First-principles data

methylated amorphous SiO2 (a model of SiOCH), with 2.8 Si-CH3 and 1.4 OH per nm², reaction OH* + CF3C2H4SH → C3H4F3S* + H2O, 1.45 nm² cell by HSE06-D3(BJ)//r²SCAN+rVV10 (remark: r2SCAN+rVV10 missed its lab check on barriers; one patch of a glass that a learned potential made; the slab may have a lower form) => Ea from the adsorbed state 1.68 eV, apparent barrier (transition state vs. separated reactants) 0.94 eV
Si(111) covered by 1 ML H (one per top Si atom), etch step (*Si)2SiF2 + HCl(g) → (*Si)SiClF2 + *SiH (HCl breaking the Si-Si back bond; once the site has reacted with 1 HF), 1.15 nm² surface cell by HSE06-D3(BJ)//r²SCAN+rVV10 (remark: r2SCAN+rVV10 missed its lab check on barriers) => intrinsic activation energy (relative to the adsorbed reactant) 1.56 eV, energy of the transition state relative to the isolated reactants 1.33 eV, Eb,rev 1.95 eV